- germanium, substitutional Al adjacent to substitutional N (Al_{Ge}–N_{Ge}), at the measured lattice, charge -1, spin 1/2, about Cs symmetry, nucleus: Ge with 3 Ge at 2.45 to 2.46 Å, with the most spin: DD-PBE0 on HSE06 geometries (remark: this charge is never the stable one; the isotropic part lacks core polarization) isotropic ⁷³Ge hyperfine coupling a -161 MHz, axial ⁷³Ge hyperfine coupling b (A∥ = a + 2b) -16.3 MHz
- rutile germanium dioxide [P4_2/mnm], Au-on-Ge substitution (Au_{Ge}), charge -1, spin 1, about D2h symmetry, nucleus: Ge with 6 O at 1.82 to 1.94 Å, 2.92 Å from the atom with the most spin, mean of 2 alike: r²SCAN on HSE06 geometries (remark: the isotropic part lacks core polarization) isotropic ⁷³Ge hyperfine coupling a 4.64 MHz, axial ⁷³Ge hyperfine coupling b (A∥ = a + 2b) -0.10 MHz